Computed values

## La5Co2Ge in Fmmm
r2SCAN meta-GGA results
lattice constant a: 11.12 Å
lattice constant b: 11.12 Å
lattice constant c: 13.44 Å

## RbBe2F5 in C2, Rb-site Cs (Cs(Rb)), 12.5% Cs doping
HSE06 hybrid DFT results
lattice constant a: 8.252 Å
lattice constant b: 4.605 Å
lattice constant c: 6.382 Å
mean distance from the doped site to its 6 nearest neighbours: 3.047 Å
change in volume per atom: 1.095 %